According to RPBE//rev-vdW-DF2, dissociation of adsorbed Si$_2$H$_6$ into adsorbed SiH$_3$SiH$_2$ and adsorbed H on Ni-terminated δ-Ni$_2$Si(100), axes ordered b < a < c, at a PF$_3$ precoverage of 2.9 nm⁻² (in-plane cell area 1.05 nm²) (remark: not checked against measurements; the layer rearranges into a higher form than its reference, and a lower one may exist; it may split as it lands) has a ΔE$_{rxn}$ (species adsorbed separately) of -0.14 eV.
At the r2SCAN+rVV10//rev-vdW-DF2 level, dissociation of MoO$_2$(acac)2* into MoO(acac)2* and O* on Mo(321) predosed with 7.8 H per nm² (1.67 nm² cell, acac: acetylacetonate) (remark: the same calculation in rev-vdW-DF2 missed its lab check on clean surfaces' barriers; the barrier may be far too high, as the path may not begin at the reactant's lowest pose; the clean surface was searched harder than the layer; no saddle was found on the path) shows a coverage-induced shift of the proposed path's energy maximum (vs. clean surface, gas-phase reference) of 1.17 eV.
According to DD-PBE0 on HSE06 geometries, F on C's site next to vanadium (V, which isn't a vacancy) on Si's site in 4H-SiC [P63mc] (4H polytype, charge -1, spin 3/2, on the hexagonal site of Si and the quasi-cubic site of C, about Cs symmetry, nucleus: C with 3 Si at 1.84 Å and 1 V at 2.04 Å, 2.04 Å from the atom with the most spin) has a ¹³C isotropic hyperfine parameter a$_{iso}$ of -9.41 MHz, an axial component b of the carbon-13 hyperfine tensor (A∥ = a + 2b) of -0.45 MHz and a local spin population from Voronoi analysis of 0.002 electrons.
At the HSE06 (partly with r2SCAN force constants) + T-matrix and Boltzmann transport level, interstitial Al in zinc-blende InAs [F-43m] (charge +3, no free-carrier scattering, 1e20 defects/cm³) (remark: the same calculation in r2SCAN missed its lab check on dopants that give free carriers; the defect's scattering is probably a little low) shows a ⟨τ$_{ph}$-def⁻¹⟩ at 0.5 THz of 0.036 ns⁻¹, a ⟨τ$_{ph}$-def⁻¹⟩ at 1 THz of 2.7 ns⁻¹, a ⟨τ$_{ph}$-def⁻¹⟩ at 1.5 THz of 77 ns⁻¹ and a ⟨τ$_{ph}$-def⁻¹⟩ at 2 THz of 66 ns⁻¹.
At the TASK level, an O vacancy with added NH near the interface of monoclinic HfO2(001) on amorphous SiO2 (2.0 Å into the amorphous SiO2 from interface 1) (remark: one site in one model; the same calculation in HSE06 missed its lab check) shows a trap level E$_t$(+3/+1) above E$_V$ of monoclinic HfO$_2$ of 1.26 eV and a trap level E$_t$(+1/0) above E$_V$ of monoclinic HfO$_2$ of 0.81 eV.
According to r2SCAN+rVV10, the Mn_3 cluster on the clean wurtzite ZnO(10$\bar{1}$0) surface (remark: this method missed its lab check; reactions weren't searched for, so a lower one may exist) has an energy of a surface-bond-breaking form relative to the ground-state intact form of -0.40 eV.
According to r²SCAN, dissolved Nb in RhSi [Pnma] (rich limits set by the pure elements or spontaneous vacancies, ignoring other compounds) (remark: not checked against measurements) has an equilibrium activation energy for diffusion by the interstitial mechanism, relative to its most stable site (Rh-rich limit) of 4.27 eV and an equilibrium activation energy for diffusion by the interstitial mechanism, relative to its most stable site (Si-rich limit) of 4.66 eV.
At the LAK on r2SCAN geometries level, an O atom (bonded to 4 Zn at 1.92 to 2.19 Å) in In-Zn-O in the amorphous phase (In:Zn at. ratio 1:3) (defect-free, melt-quenched sample 6) (remark: such values missed their lab check; a learned potential made the glass) shows a ¹⁷O quadrupole coupling C_Q (eQV_zz/h) of 3.27 MHz.
According to DD-r2SCAN + one-dimensional multiphonon theory with HSE06 coupling, a N substitutional on O in α-Al$_2$O$_3$ [R$\bar{3}$c] (N↑ − N↓ equivalent to 0 μB at q = +3 and 1 μB at q = +2) (remark: it has rearranged away from the named sites; a lower electronic state was found; the repulsion is overstated; such values missed their lab check badly, and real capture can be far faster) has a direct multiphonon-emission cross section for valence-band hole capture at 300 K, q = +2 of 1.8e-23 cm².
According to rev-vdW-DF2//r2SCAN+rVV10, the etch step (*N)SiF3 + Cl(g) → *N• + SiClF3(g) (Cl• breaking the last Si-N back bond, from the Si side; once the site has reacted with 2 HF) on amorphous Si3N4 with 4.3 F and 4.3 NH per nm² (at a site where one Si atom starts bonded to F at 1.57, F at 1.58, F at 1.58, N at 1.67 Å, 1.16 nm² cell) (remark: r2SCAN+rVV10 missed its lab check on barriers; a higher saddle may lie on the way; its edge-sharing tetrahedra may be unusually reactive; one patch of a glass that a learned potential made; one site of one small amorphous model; semilocal DFT tends to lower or remove radicals' barriers; the surface is metastable, as it has a lower form; without the halogen atom's spin-orbit coupling) has a transition state energy with respect to the separated reactants of -0.15 eV.
According to ωB97M-V/SMD//B3LYP-D4 with 12 explicit outer waters, [Sc(C$_6$H$_4$O$_2$)$_2$(H$_2$O)$_2$]− in water (octahedral, singlet, ligand bound by 4 phenolic O; ligand, in any protonation state: catecholate) has a summed IAO partial charge of the outer waters of -0.19 e.
According to r2SCAN+rVV10//rev-vdW-DF2, solid Ru(C17H29)(CO)2H (C17H29 has SMILES CC(C)c1c[c-](C(C)C)c(C(C)C)c1C(C)C) (crystalline molecular solid, C2/c, 4 formula units per primitive unit cell, crystallographic disorder removed in the model) (remark: the same calculation in rev-vdW-DF2 missed its lab check on differences between like compounds) has a static sublimation energy without vibrational contributions of 124.1 kJ/mol and a sublimation enthalpy ΔH$_{sub}$ at 298 K of 119.6 kJ/mol.